Relaxed structures from a DFT study of these cases:
- a Si dangling bond (backed by one Ge, one O and one Si) with As in place of the Si near the interface of HfO2/SiO2 on Si0.5Ge0.5(001) strained to Si
- a Si dangling bond (backed by one Ge, one O and one Si) near the interface of HfO2/SiO2 on Si0.5Ge0.5(001) strained to Si

They can include metastable forms and reference structures, such as a clean host or a free molecule. Learned potentials proposed many of the starting structures, and made any amorphous part.

A periodic cell (AsGe40H3Hf33O130Si81), relaxed in r2SCAN:
288
Lattice="10.8885 0 0 0 10.8885 0 1.0953 -0.3708 38.3968" pbc="T T T"
O 2.844 2.744 0.008
O 8.308 8.122 0.055
Si 9.46 9.267 0.142
Si 4.032 3.856 0.165
Si 1.969 7.05 0.243
Si 4.034 9.434 0.233
Si 1.592 1.735 0.271
Si 7.21 6.962 0.348
Si 7.482 1.803 0.428
Si 9.115 3.612 0.438
Si 0.201 8.102 1.441
Si 2.828 0.088 1.498
Si 5.644 2.744 1.545
Ge 5.599 8.219 1.534
Si 8.474 0.039 1.572
Si 3.023 5.484 1.579
Ge 0.069 2.791 1.678
Si 8.305 5.406 1.683
Si 4.25 1.376 2.913
Si 9.758 6.786 2.94
Ge 1.537 9.512 2.889
Ge 7.012 9.598 2.946
Ge 1.547 4.193 2.981
Ge 4.313 6.836 3.034
Ge 9.747 1.314 3.112
Ge 6.925 4.085 3.068
Si 5.58 0.02 4.348
Si 2.91 2.741 4.307
Si 8.381 8.165 4.298
Si 8.353 2.731 4.423
Si 0.166 5.487 4.413
Si 2.918 8.22 4.361
Ge 5.631 5.48 4.5
Ge 0.253 10.835 4.455
Ge 1.61 1.407 5.808
Ge 6.974 1.354 5.765
Ge 4.183 4.087 5.801
Si 9.717 4.094 5.796
Ge 1.566 6.844 5.765
Ge 7.063 6.872 5.828
Si 4.268 9.549 5.78
Ge 9.67 9.498 5.793
Si 2.949 0.019 7.197
Si 8.35 0.02 7.175
Ge 5.609 2.735 7.187
Si 11.054 2.729 7.191
Si 8.391 5.449 7.202
Si 2.898 5.5 7.199
Si 5.613 8.195 7.194
Ge 11.069 8.163 7.219
Ge 4.264 1.382 8.639
Si 9.694 1.359 8.571
Ge 1.552 4.111 8.575
Ge 6.989 4.113 8.603
Si 4.272 6.816 8.587
Ge 7.019 9.541 8.589
Ge 1.564 9.564 8.608
Ge 9.695 6.805 8.653
Ge 5.675 0.026 10.039
Si 11.003 -0.012 9.976
Si 8.334 2.695 9.965
Si 2.943 2.813 9.999
Si 5.594 5.457 10.002
Si 2.945 8.179 9.975
Si 8.357 8.202 10.039
Ge 11.081 5.439 10.06
Ge 1.545 1.381 11.249
Ge 9.615 4.066 11.395
Ge 6.974 6.812 11.398
Ge 1.591 6.861 11.424
Ge 4.297 9.52 11.412
Ge 7.034 1.393 11.502
Si 4.295 4.12 11.458
Si 9.683 9.544 11.456
Si 2.922 0.09 12.651
Ge 11.018 2.642 12.707
Si 2.969 5.523 12.827
Si 8.304 5.453 12.814
Si 11.058 8.185 12.812
Si 8.336 -0.043 12.921
Si 5.624 2.75 12.883
Ge 5.664 8.174 12.912
Ge 1.516 4.087 14.002
Ge 1.617 9.611 14.046
Si 4.24 1.322 14.159
Si 9.714 6.776 14.158
Ge 9.737 1.294 14.273
Ge 6.974 4.12 14.319
Ge 4.208 6.88 14.387
Ge 7.038 9.516 14.473
Si 2.627 2.527 15.369
Si 0.544 0.195 15.522
Si 8.729 3.011 15.508
Si 3.271 8.797 15.537
Si 5.061 10.445 15.518
As 11.077 5.394 15.567
Si 5.848 5.768 15.655
Si 8.278 7.815 15.76
O 1.565 1.408 15.919
O 9.818 4.125 16.015
O 7.057 6.781 16.075
O 3.086 3.319 16.714
O 8.171 2.229 16.832
H 5.302 0.036 16.91
O 11.214 10.279 16.936
O 2.504 8.689 17.011
O 5.138 5.413 17.073
O 8.967 8.051 17.241
Si 1.302 9.373 17.885
Si 7.88 2.722 18.345
Si 2.615 3.369 18.265
O 6.495 3.557 18.265
O 10.063 5.899 18.339
O 1.092 3.963 18.385
Si 5.329 4.652 18.475
Si 9.82 7.49 18.515
O 11.253 8.239 18.555
O 9.254 3.455 18.845
O 2.705 1.881 18.87
O 3.839 4.2 18.962
Si 10.534 4.476 18.976
O 1.985 10.251 19.059
O 7.477 1.487 19.281
O 5.947 5.59 19.641
Si 2.099 0.769 19.859
O 9.028 7.749 19.94
O 0.603 1.302 20.226
O 6.7 10.072 20.311
O 10.772 4.722 20.547
Si 7.565 0.547 20.579
O 9.163 0.267 20.76
Si 6.415 5.195 21.144
O 2.972 0.605 21.204
Si 10.42 1.045 21.384
O 7.862 4.539 21.4
Si 9.229 7.998 21.538
Hf 6.031 8.807 21.645
O 5.318 4.156 21.776
O 6.416 6.668 21.846
O 10.405 8.956 21.897
O 7.111 1.215 21.971
O 3.291 5.765 21.992
O 10.058 2.425 22.233
Hf 9.751 4.473 22.152
O 4.178 8.24 22.208
O 9.353 6.587 22.392
O 7.895 8.58 22.375
O 2.88 3.153 22.504
Si 3.922 4.372 22.527
O 1.581 7.699 22.479
O 11.069 0.285 22.663
Si 3.046 7.192 22.698
O 5.423 10.287 22.904
Hf 3.179 1.043 23.12
Hf 0.722 9.238 23.445
O 11.323 4.823 23.472
O 2.612 9.963 23.612
Hf 7.619 6.648 23.659
Hf 6.61 0.86 23.861
O 4.935 1.968 23.911
O 1.617 1.819 24.061
O 6.503 5.02 24.146
O 3.871 4.61 24.183
Hf 10.464 1.545 24.286
O 8.438 1.992 24.333
O 8.892 4.876 24.276
O 3.38 7.217 24.373
O 5.914 7.629 24.365
Hf 1.875 3.834 24.501
Hf 4.469 9.204 24.452
O 11.495 7.835 24.985
Hf 10.463 6.039 25.062
O 8.766 7.463 25.113
O 10.663 10.606 25.059
O 6.252 10.158 25.218
Hf 7.535 3.617 25.338
Hf 5.073 5.935 25.31
O 3.746 0.344 25.381
O 11.028 3.081 25.585
O 1.412 5.487 25.794
O 6.612 1.68 25.873
Hf 4.574 2.208 26.048
O 2.747 3.016 26.225
O 5.62 4.021 26.256
Hf 2.188 7.325 26.335
O 3.747 8.781 26.356
O 6.732 6.28 26.648
O 3.792 6.033 26.834
O 8.633 9.776 26.849
O 9.821 6.001 26.936
Hf 6.849 -0.238 27.083
Hf 8.33 7.593 27.109
Hf 10.553 10.426 27.114
O 1.485 0.781 27.172
O 8.028 3.764 27.231
O 1.311 9.125 27.194
Hf 3.05 10.481 27.229
O 9.954 1.458 27.358
Hf 0.969 2.721 27.482
O 4.722 0.895 27.677
O 6.525 8.822 27.882
Hf 6.54 4.921 28.216
O 10.003 7.951 28.347
O 1.974 6.909 28.396
O 7.297 1.139 28.517
O 10.42 3.919 28.527
O 2.271 3.797 28.643
Hf 8.907 2.501 28.702
O 4.935 3.671 28.776
Hf 3.408 5.478 28.817
O 8.053 6.178 28.873
Hf 9.985 5.86 29.077
O 5.255 6.392 29.172
O 2.8 9.727 29.192
O 10.65 10.34 29.199
Hf 0.863 8.517 29.304
Hf 5.629 1.886 29.53
O 0.955 1.872 29.67
O 7.328 3.475 29.728
Hf 5.796 8.332 29.712
O 5.441 10.489 29.984
O 3.759 1.512 30.22
O 11.098 6.942 30.44
Hf 2.387 2.974 30.523
O 9.308 1.886 30.597
O 2.938 5.118 30.704
O 7.411 8.204 30.692
Hf 3.638 10.367 30.843
Hf 10.929 0.495 30.909
O 9.565 4.672 31.06
O 4.432 8.473 31.21
O 0.946 9.366 31.213
O 5.877 2.513 31.564
Hf 7.957 3.248 31.719
O 1.976 0.862 31.924
O 1.083 3.695 31.972
Si 10.604 4.507 32.277
Si 7.738 8.406 32.261
O 3.527 3.385 32.396
O 7.103 4.932 32.401
O 9.198 7.845 32.529
Hf 11.191 7.873 32.469
O 9.908 0.097 32.599
O 2.419 7.218 32.583
O 7.488 9.955 32.63
Si 4.858 2.607 32.84
Hf 2.539 5.189 32.781
O 7.831 1.708 32.948
O 11.26 5.817 32.946
O 3.241 9.842 33.019
O 6.527 7.594 33.079
Si 8.434 0.249 33.241
O 4.289 1.122 33.209
Si 2.776 0.48 33.312
O 4.751 5.947 33.263
Hf 4.083 7.956 33.28
O 9.786 3.583 33.373
Si 6.4 5.941 33.415
O 5.462 3.326 34.175
O 11.218 8.723 34.262
O 1.949 0.779 34.629
O 2.465 5.2 34.743
O 7.207 5.842 34.831
O 8.285 0.067 34.865
Si 10.004 3.433 35.036
O 3.443 7.616 35.139
O 11.528 2.879 35.385
O 8.804 2.513 35.571
O 9.668 4.916 35.569
O 9.281 7.468 35.572
O 3.506 2.543 35.651
Si 5.133 2.8 35.702
Si 10.78 8.139 35.694
O 6.213 1.568 35.831
Si 1.977 1.954 35.757
Si 8.515 6.055 35.785
Si 2.468 6.453 35.763
Si 7.826 1.244 35.872
O 11.848 6.979 36.053
O 10.837 9.214 36.944
O 5.465 3.793 36.956
O 1.886 1.252 37.216
O 2.891 5.882 37.228
O 7.911 5.955 37.29
O 8.157 0.782 37.374
H 5.736 9.613 37.388
H 10.687 3.658 37.502
O 4.008 7.945 38.21

A periodic cell (AsGe40H3Hf33O130Si81), relaxed in HSE06:
288
Lattice="10.8885 0 0 0 10.8885 0 1.0953 -0.3708 38.3968" pbc="T T T"
O 2.847 2.727 0.03
O 8.311 8.112 0.078
Si 4.03 3.84 0.177
Si 1.967 7.046 0.247
Si 9.461 9.255 0.153
Si 4.03 9.429 0.242
Si 1.597 1.72 0.282
Si 7.476 1.793 0.445
Si 7.21 6.957 0.357
Si 9.104 3.6 0.457
Si 0.2 8.091 1.449
Si 2.83 0.08 1.511
Ge 5.595 8.213 1.54
Si 8.471 0.027 1.578
Si 5.639 2.734 1.56
Si 3.019 5.475 1.579
Ge 0.066 2.78 1.682
Si 8.301 5.398 1.693
Si 4.248 1.367 2.925
Si 9.757 6.775 2.945
Ge 1.535 9.502 2.894
Ge 1.544 4.186 2.982
Ge 4.31 6.825 3.036
Ge 7.009 9.589 2.952
Ge 9.744 1.303 3.117
Ge 6.922 4.077 3.076
Si 2.907 2.734 4.308
Si 8.379 8.155 4.298
Si 5.577 0.011 4.353
Si 8.353 2.723 4.425
Si 0.162 5.477 4.416
Si 2.918 8.212 4.363
Ge 5.626 5.472 4.506
Ge 0.252 10.824 4.46
Ge 6.972 1.346 5.766
Ge 1.608 1.4 5.81
Ge 4.177 4.079 5.805
Si 9.715 4.086 5.797
Ge 1.564 6.836 5.765
Ge 7.062 6.865 5.831
Si 4.266 9.541 5.782
Ge 9.666 9.489 5.795
Si 2.948 0.011 7.196
Si 8.349 0.013 7.175
Ge 5.607 2.727 7.186
Si 11.05 2.722 7.191
Si 8.39 5.44 7.202
Si 2.895 5.494 7.2
Si 5.61 8.188 7.194
Ge 11.067 8.154 7.219
Ge 4.261 1.375 8.64
Si 9.691 1.352 8.569
Ge 1.549 4.104 8.573
Ge 6.986 4.105 8.602
Si 4.27 6.809 8.585
Ge 7.017 9.534 8.587
Ge 1.562 9.557 8.606
Ge 9.694 6.797 8.654
Ge 5.675 0.02 10.038
Si 10.999 -0.018 9.971
Si 8.333 2.686 9.961
Si 2.941 2.809 9.996
Si 5.59 5.45 9.997
Si 2.946 8.173 9.971
Si 8.356 8.196 10.035
Ge 11.081 5.431 10.06
Ge 1.543 1.375 11.242
Ge 9.612 4.059 11.392
Ge 6.971 6.807 11.391
Ge 1.592 6.857 11.421
Ge 4.296 9.513 11.41
Si 9.682 9.538 11.448
Ge 7.033 1.387 11.5
Si 4.292 4.115 11.452
Si 2.923 0.088 12.643
Ge 11.014 2.632 12.702
Si 8.301 5.45 12.806
Si 2.973 5.52 12.822
Si 11.054 8.181 12.803
Si 8.336 -0.053 12.913
Si 5.618 2.746 12.874
Ge 5.665 8.167 12.908
Ge 1.513 4.086 13.99
Ge 1.617 9.606 14.034
Si 4.236 1.318 14.15
Si 9.711 6.773 14.148
Ge 9.733 1.283 14.267
Ge 6.968 4.117 14.305
Ge 4.21 6.877 14.384
Ge 7.039 9.508 14.466
Si 2.623 2.525 15.359
Si 0.547 0.192 15.511
Si 8.72 3.005 15.492
As 11.065 5.384 15.549
Si 3.274 8.797 15.523
Si 5.062 10.441 15.501
Si 5.854 5.766 15.651
Si 8.28 7.81 15.755
O 1.562 1.407 15.897
O 9.808 4.124 15.974
O 7.062 6.776 16.066
O 3.075 3.312 16.706
O 8.164 2.234 16.821
H 5.304 0.029 16.893
O 11.226 10.28 16.925
O 2.514 8.695 17.001
O 5.152 5.404 17.069
O 8.973 8.046 17.233
Si 1.314 9.377 17.873
Si 7.884 2.723 18.334
Si 2.61 3.37 18.256
O 6.495 3.548 18.27
O 10.08 5.909 18.337
O 1.094 3.974 18.382
Si 5.331 4.644 18.47
Si 9.832 7.497 18.507
O 11.262 8.247 18.539
O 9.253 3.47 18.819
O 2.689 1.888 18.868
O 3.84 4.195 18.946
Si 10.535 4.482 18.97
O 1.994 10.254 19.046
O 7.499 1.488 19.276
O 5.943 5.578 19.64
Si 2.095 0.768 19.851
O 9.05 7.759 19.934
O 0.595 1.281 20.223
O 6.697 10.077 20.299
O 10.757 4.709 20.542
Si 7.564 0.548 20.572
O 9.158 0.262 20.771
Si 6.404 5.192 21.146
O 2.968 0.616 21.194
Si 10.418 1.038 21.384
O 7.847 4.54 21.413
Si 9.229 7.992 21.534
Hf 6.027 8.804 21.625
O 5.305 4.164 21.781
O 6.402 6.666 21.841
O 10.392 8.946 21.929
O 7.101 1.213 21.96
O 3.282 5.773 22.002
O 10.058 2.418 22.23
Hf 9.742 4.47 22.151
O 4.182 8.243 22.211
O 9.343 6.579 22.381
O 7.886 8.564 22.356
O 2.874 3.166 22.513
Si 3.913 4.383 22.534
O 1.588 7.715 22.48
O 11.068 0.284 22.664
Si 3.048 7.203 22.702
O 5.447 10.268 22.904
Hf 3.163 1.051 23.11
O 11.303 4.816 23.478
Hf 0.726 9.244 23.453
O 2.622 9.972 23.607
Hf 7.61 6.647 23.652
Hf 6.608 0.86 23.851
O 4.92 1.949 23.902
O 1.608 1.83 24.051
O 3.867 4.617 24.186
O 6.5 5.024 24.156
Hf 10.462 1.553 24.28
O 8.432 1.997 24.331
O 8.883 4.879 24.272
O 3.38 7.226 24.374
O 5.912 7.623 24.375
Hf 1.869 3.841 24.507
Hf 4.474 9.207 24.453
O 11.492 7.839 24.987
Hf 10.454 6.043 25.059
O 8.76 7.452 25.11
O 10.666 10.621 25.062
O 6.248 10.169 25.221
Hf 7.527 3.621 25.344
Hf 5.073 5.933 25.321
O 3.739 0.344 25.393
O 11.03 3.076 25.588
O 1.404 5.496 25.785
O 6.602 1.69 25.855
Hf 4.567 2.201 26.037
O 2.741 3.015 26.22
O 5.614 4.02 26.262
Hf 2.185 7.328 26.338
O 3.738 8.787 26.353
O 6.728 6.279 26.659
O 3.784 6.039 26.837
O 8.638 9.776 26.849
O 9.816 6.006 26.934
Hf 6.855 -0.235 27.082
Hf 8.332 7.59 27.11
Hf 10.557 10.436 27.117
O 1.486 0.781 27.184
O 8.015 3.763 27.239
O 1.31 9.129 27.201
Hf 3.049 10.481 27.239
O 9.959 1.464 27.372
Hf 0.966 2.719 27.488
O 4.722 0.906 27.675
O 6.536 8.832 27.889
Hf 6.54 4.926 28.226
O 10.005 7.941 28.349
O 1.971 6.909 28.395
O 7.29 1.148 28.51
O 10.416 3.922 28.53
O 2.271 3.793 28.647
Hf 8.903 2.506 28.708
O 4.939 3.687 28.796
Hf 3.407 5.477 28.819
O 8.055 6.181 28.874
Hf 9.987 5.865 29.075
O 5.248 6.404 29.173
O 2.801 9.725 29.201
O 10.653 10.335 29.197
Hf 0.861 8.517 29.305
Hf 5.626 1.89 29.531
O 0.953 1.875 29.686
O 7.328 3.472 29.738
Hf 5.801 8.341 29.718
O 5.436 10.491 29.976
O 3.762 1.515 30.226
O 11.095 6.943 30.44
Hf 2.388 2.977 30.528
O 9.298 1.876 30.595
O 2.927 5.112 30.703
O 7.41 8.219 30.704
Hf 3.641 10.373 30.849
Hf 10.924 0.491 30.909
O 9.573 4.651 31.084
O 4.446 8.488 31.222
O 0.931 9.362 31.213
O 5.885 2.502 31.575
Hf 7.96 3.244 31.728
O 1.978 0.85 31.928
O 1.097 3.692 31.987
Si 10.616 4.496 32.296
Si 7.747 8.411 32.269
O 3.542 3.393 32.389
O 7.109 4.924 32.422
O 9.205 7.849 32.527
Hf 11.193 7.868 32.472
O 9.912 0.1 32.603
O 2.432 7.218 32.588
O 7.499 9.955 32.649
Si 4.86 2.604 32.843
Hf 2.549 5.192 32.784
O 11.274 5.813 32.941
O 7.846 1.708 32.959
O 3.248 9.845 33.023
O 6.543 7.593 33.086
O 4.281 1.125 33.208
Si 8.444 0.25 33.252
Si 2.775 0.477 33.316
O 4.768 5.958 33.273
Hf 4.093 7.958 33.286
O 9.815 3.579 33.403
Si 6.415 5.944 33.426
O 5.453 3.313 34.185
O 11.213 8.71 34.269
O 1.95 0.779 34.632
O 2.476 5.212 34.743
O 7.22 5.848 34.841
O 8.296 0.067 34.874
Si 10.02 3.425 35.062
O 3.457 7.622 35.144
O 11.541 2.871 35.42
O 8.824 2.5 35.587
O 9.669 4.904 35.594
O 9.296 7.453 35.589
O 3.513 2.522 35.668
Si 5.136 2.784 35.711
Si 10.789 8.131 35.704
O 6.226 1.563 35.832
Si 1.985 1.938 35.774
Si 8.523 6.048 35.801
Si 2.483 6.46 35.765
Si 7.837 1.24 35.883
O 11.867 6.984 36.059
O 5.465 3.769 36.971
O 10.84 9.199 36.958
O 1.903 1.225 37.225
O 2.902 5.89 37.229
O 7.913 5.955 37.301
O 8.153 0.784 37.388
H 5.727 9.607 37.395
H 10.663 3.643 37.517
O 3.998 7.948 38.231

A periodic cell (AsGe40H3Hf33O130Si81, charge -1, net moment 1 μB), relaxed in HSE06:
288
Lattice="10.8885 0 0 0 10.8885 0 1.0953 -0.3708 38.3968" pbc="T T T"
O 2.889 2.754 0.038
O 8.359 8.135 0.081
Si 9.504 9.284 0.146
Si 4.072 3.87 0.175
Si 2.016 7.082 0.244
Si 1.638 1.748 0.298
Si 4.081 9.462 0.257
Si 7.52 1.825 0.449
Si 7.253 6.986 0.368
Si 9.153 3.634 0.468
Si 2.883 0.115 1.53
Si 0.253 8.133 1.453
Si 8.526 0.063 1.583
Si 5.69 2.775 1.57
Si 3.072 5.514 1.581
Ge 5.649 8.252 1.561
Ge 0.117 2.822 1.701
Si 8.355 5.435 1.708
Si 4.305 1.408 2.942
Ge 1.589 9.538 2.914
Ge 1.603 4.229 2.999
Si 9.816 6.819 2.958
Ge 7.068 9.631 2.97
Ge 9.796 1.341 3.133
Ge 6.978 4.114 3.095
Ge 4.362 6.861 3.052
Si 2.971 2.781 4.331
Si 8.444 8.203 4.32
Si 5.643 0.061 4.377
Si 0.231 5.532 4.437
Si 2.979 8.254 4.388
Ge 0.313 -0.017 4.482
Si 8.415 2.767 4.452
Ge 5.689 5.518 4.528
Ge 1.674 1.448 5.836
Ge 7.036 1.394 5.804
Ge 4.244 4.126 5.834
Si 9.787 4.139 5.82
Ge 1.632 6.887 5.806
Ge 9.732 9.537 5.824
Si 4.332 9.588 5.807
Ge 7.127 6.914 5.856
Si 3.022 0.065 7.226
Si 8.423 0.065 7.214
Si 0.241 2.783 7.221
Ge 5.675 2.783 7.228
Si 2.975 5.546 7.241
Si 8.468 5.498 7.229
Si 5.683 8.244 7.227
Ge 0.249 8.217 7.26
Si 9.769 1.421 8.6
Ge 1.635 4.155 8.621
Ge 7.072 4.164 8.634
Si 4.356 6.862 8.629
Ge 7.093 9.585 8.63
Ge 4.33 1.426 8.683
Ge 9.768 6.855 8.695
Ge 1.634 9.625 8.651
Si 11.086 0.079 10.017
Si 8.414 2.749 10.004
Si 5.703 5.516 10.046
Si 3.015 8.224 10.005
Ge 5.76 0.084 10.08
Si 3.033 2.869 10.061
Ge 11.158 5.485 10.1
Si 8.44 8.26 10.089
Ge 1.607 1.474 11.333
Ge 9.688 4.121 11.446
Ge 4.371 9.57 11.432
Si 4.424 4.17 11.501
Ge 1.667 6.907 11.465
Ge 7.088 6.854 11.471
Si 9.763 9.639 11.48
Ge 7.118 1.457 11.553
Si 3.013 0.152 12.676
Ge 11.075 2.74 12.818
Si 3.068 5.553 12.838
Si 11.116 8.257 12.815
Si 8.43 5.502 12.917
Ge 5.741 8.229 12.929
Si 8.427 0.041 12.979
Si 5.761 2.828 12.973
Ge 1.709 9.643 14.039
Ge 1.596 4.2 14.094
Si 4.329 1.38 14.181
Si 9.851 6.859 14.237
Ge 9.806 1.376 14.388
Ge 4.298 6.915 14.389
Ge 7.163 4.155 14.468
Ge 7.101 9.575 14.483
Si 2.697 2.559 15.39
Si 0.632 0.205 15.522
As 0.748 5.972 15.491
Si 3.344 8.816 15.539
Si 5.12 10.485 15.536
Si 5.922 5.813 15.694
Si 8.804 2.948 15.849
Si 8.326 7.888 15.778
O 1.663 1.406 15.905
O 7.106 6.858 16.101
O 9.854 3.819 16.713
O 3.15 3.3 16.753
H 5.365 0.059 16.929
O 7.898 2.019 16.858
O 11.286 10.268 16.916
O 2.581 8.701 17.01
O 5.147 5.479 17.082
O 8.978 8.207 17.248
Si 1.345 9.34 17.867
O 9.921 5.914 18.109
O 6.077 3.312 18.154
Si 2.486 3.389 18.241
O 0.954 3.865 18.22
Si 7.513 2.579 18.333
Si 10.195 4.3 18.416
Si 5.158 4.6 18.43
Si 9.825 7.473 18.444
O 11.288 8.188 18.499
O 2.664 1.923 18.906
O 8.76 3.454 18.873
O 3.634 4.34 18.942
O 2.007 10.233 19.042
O 7.151 1.373 19.321
O 5.964 5.406 19.586
Si 2.072 0.759 19.832
O 9.07 7.689 19.899
O 10.488 4.559 20.128
O 11.443 1.22 20.182
O 6.649 9.931 20.326
O 9.091 0.254 20.622
Si 7.471 0.434 20.566
Si 6.344 5.111 21.119
O 2.925 0.592 21.19
Si 10.337 1.002 21.304
O 7.784 4.546 21.54
Si 9.22 7.925 21.491
O 5.234 4.091 21.745
Hf 5.969 8.71 21.675
Hf 9.787 4.442 21.848
O 6.285 6.596 21.787
O 10.34 8.927 21.89
O 7.104 1.061 21.998
O 3.221 5.734 21.985
O 9.99 2.388 22.145
O 4.088 8.213 22.185
O 9.385 6.511 22.339
O 7.859 8.43 22.323
O 2.819 3.127 22.496
Si 3.858 4.344 22.51
O 1.505 7.662 22.483
O 10.946 0.251 22.614
Si 2.972 7.162 22.683
O 5.358 10.231 22.915
Hf 3.132 1.005 23.095
O 11.244 4.734 23.364
Hf 11.544 9.23 23.427
Hf 7.588 6.511 23.551
O 2.553 9.938 23.599
Hf 6.55 0.795 23.87
O 4.883 1.923 23.897
O 1.551 1.775 24.002
O 6.423 4.952 24.13
Hf 10.392 1.547 24.196
O 3.813 4.582 24.161
O 8.367 1.952 24.319
O 8.818 4.842 24.308
O 5.862 7.565 24.279
Hf 1.804 3.796 24.438
O 3.318 7.192 24.356
Hf 4.412 9.154 24.439
Hf 10.4 6.004 24.956
O 8.682 7.399 25.026
O 11.418 7.832 24.963
O 10.613 10.626 25.03
O 6.195 10.1 25.227
Hf 7.491 3.588 25.305
Hf 5.026 5.905 25.282
O 3.7 0.308 25.379
O 10.984 3.041 25.545
O 1.349 5.468 25.69
O 6.551 1.634 25.864
Hf 4.519 2.183 26.018
O 2.685 2.984 26.178
O 5.568 3.993 26.259
Hf 2.114 7.292 26.297
O 3.679 8.743 26.339
O 6.669 6.267 26.626
O 3.722 6.006 26.803
O 8.599 9.753 26.807
O 9.794 6.007 26.866
Hf 8.298 7.556 27.026
Hf 6.82 -0.257 27.07
Hf 10.517 10.423 27.075
O 1.449 0.76 27.174
O 7.968 3.737 27.216
O 1.265 9.113 27.173
Hf 3.01 10.453 27.212
O 9.927 1.448 27.368
Hf 0.926 2.7 27.438
O 4.663 0.896 27.669
O 6.502 8.811 27.877
Hf 6.498 4.905 28.188
O 9.965 7.93 28.302
O 1.891 6.865 28.355
O 7.253 1.128 28.506
O 10.382 3.913 28.493
O 2.236 3.771 28.618
Hf 8.864 2.499 28.683
O 4.898 3.672 28.796
Hf 3.362 5.463 28.785
O 8.029 6.156 28.822
Hf 9.964 5.868 29.007
O 5.204 6.392 29.146
O 2.766 9.69 29.177
O 10.614 10.32 29.176
Hf 11.705 8.509 29.271
Hf 5.589 1.872 29.515
O 0.927 1.863 29.686
O 7.292 3.464 29.723
Hf 5.779 8.32 29.7
O 5.395 10.467 29.959
O 3.731 1.494 30.229
O 11.041 6.945 30.414
Hf 2.365 2.969 30.506
O 9.264 1.861 30.574
O 2.885 5.108 30.679
O 7.385 8.211 30.701
Hf 3.597 10.347 30.827
Hf 10.893 0.481 30.885
O 9.553 4.62 31.082
O 4.422 8.47 31.209
O 0.919 9.353 31.188
O 5.867 2.485 31.566
Hf 7.937 3.237 31.702
O 1.952 0.835 31.932
O 1.089 3.678 31.982
Si 10.604 4.48 32.286
Si 7.731 8.415 32.261
O 3.537 3.398 32.371
O 7.105 4.919 32.428
Hf 11.179 7.86 32.445
O 9.191 7.858 32.522
O 9.898 0.097 32.595
O 2.421 7.211 32.575
O 7.485 9.958 32.651
Si 4.847 2.601 32.836
Hf 2.533 5.186 32.767
O 11.264 5.807 32.915
O 7.841 1.715 32.957
O 3.243 9.841 33.015
O 6.536 7.593 33.088
Si 8.434 0.255 33.249
O 4.262 1.132 33.22
Si 2.762 0.472 33.313
O 4.768 5.955 33.276
Hf 4.086 7.952 33.267
O 9.829 3.574 33.417
Si 6.415 5.944 33.431
O 5.45 3.31 34.177
O 11.219 8.698 34.251
O 1.958 0.778 34.645
O 2.471 5.223 34.735
O 7.227 5.855 34.847
O 8.297 0.078 34.876
Si 10.035 3.433 35.07
O 3.454 7.636 35.131
O 11.554 2.873 35.437
O 8.84 2.508 35.599
O 9.677 4.911 35.604
O 9.304 7.464 35.59
O 3.525 2.532 35.678
Si 5.148 2.794 35.709
Si 10.8 8.138 35.694
O 6.241 1.576 35.841
Si 2.001 1.939 35.784
Si 8.532 6.058 35.806
Si 2.489 6.471 35.757
Si 7.851 1.251 35.891
O 11.872 6.989 36.063
O 10.863 9.216 36.943
O 5.488 3.788 36.961
O 1.935 1.238 37.244
O 2.931 5.925 37.226
O 7.937 5.981 37.315
O 8.176 0.805 37.4
H 5.781 9.645 37.414
H 10.715 3.683 37.531
O 4.057 7.978 38.23
